DFT results

When Bi2VSbO8 (I-4, No. 82) is calculated with vdW-DF2, the orientationally averaged effective hole mass (harmonic average) is 1.369 mₑ.

We ran B3PW91 on Al3NP2 (P3m1, No. 156) and found that its calculated band gap is 1.4 eV.

When Ga2PN (P4/mmm, No. 123) is calculated with MACE-MPA-0 (machine-learned potential) (remark: doubtful: the cell and its end members may not have kept one structure), the formation energy referenced to the Fm-3m phases of GaN and GaP is 272.3 meV/atom.

We ran hybrid DFT (HSE06) on HfTi2GeO8 (Cmmm, No. 65) (in the unit cell of HfSn2GeO8) and found that its calculated Eg^dir is 3.260 eV.